Compound, System, Method, Remark, Reaction enthalpy at 298 K [eV]
overall reaction WF6(g) + 10 SiH3Cl(g) = WSi2(s) + 5 SiCl2(g) + 3 SiF2(g) + 15 H2(g), -, ωB97M(2) with measured sublimation enthalpies and rev-vdW-DF2's formation energy of the solid, the same calculation in ωB97M-V missed its lab check, 4.83
reaction Ru(EtCp)(dmpd)(g) + 2 CH3OH(g) → Ru(s) + 7 C2H4(g) + 2 CO(g), "dmpd: 2,4-dimethylpentadienyl", ωB97M-V with measured sublimation enthalpies, this method missed its lab check, 4.14
reaction Mo(PhEt)2(g) + 16 H2O(g) → Mo(s) + 16 CO(g) + 26 H2(g), PhEt: ethylbenzene, ωB97M(2) with measured sublimation enthalpies, the same calculation in ωB97M-V missed its lab check, 20.18
reaction 1/2 [RhCl(PF3)2]2(g) + 1/6 B2H6(g) → Rh(s) + 1/3 BCl3(g) + 2 PF3(g) + 1/2 H2(g), -, CCSD(T) with measured sublimation enthalpies, -, 0.45
reaction MoH2Cp2(g) + 4 SiH3Cl(g) → MoSi2(s) + CpH(g) + 2 SiCl2(g) + 5/2 C2H2(g) + 13/2 H2(g), -, ωB97M(2) with measured sublimation enthalpies and rev-vdW-DF2's formation energy of the solid, the same calculation in ωB97M-V missed its lab check, 6.07
reaction Ir(CH2CHCH2)3(g) + AlH3(N(CH3)3)(g) → IrAl(s) + 11/2 C2H4(g) + HCN(g) + 2 H2(g), -, ωB97M(2) with measured sublimation enthalpies and rev-vdW-DF2's formation energy of the solid, the same calculation in ωB97M-V missed its lab check, 1.35
the reaction Ni(CO)4(g) + 2 SiH2I2(g) → NiSi2(s) + 4 CO(g) + 2 H2(g) + 2 I2(g), -, ωB97M(2) with measured sublimation enthalpies and rev-vdW-DF2's formation energy of the solid, the same calculation in ωB97M-V missed its lab check, 5.58
reaction Ir(acac)3(g) + 57/2 O3(g) → Ir(s) + 9 CO2(g) + 6 CO(g) + 57/2 O2(g) + 21/2 H2O(g), acac: acetylacetonate, ωB97M(2) with measured sublimation enthalpies, the same calculation in ωB97M-V missed its lab check, -109.80